Calculated properties

monoclinic ZrO2 (P21/c), Hf on Zr's site next to Y on Zr's site, charge +1, spin 1, about C1 symmetry, nucleus: Zr with 7 O at 2.09 to 2.18 Å, 2.18 Å from the atom with the most spin / DD-PBE0 on HSE06 geometries (remark: the sign means little, as η is near 1) / CQ(⁹¹Zr): 22.5 MHz
hafnium zirconate (No. 7), tungsten substituting for hafnium, polar orthorhombic phase, Hf and Zr in alternate (001) planes, charge -2, spin 1, about C1 symmetry, nucleus: Zr with 7 O at 2.06 to 2.33 Å and 1 W at 2.87 Å, 2.87 Å from the atom with the most spin / HSE06 (remark: not checked against measurements; this charge is never the stable one) / CQ(⁹¹Zr): 28.0 MHz / η_EFG: 0.36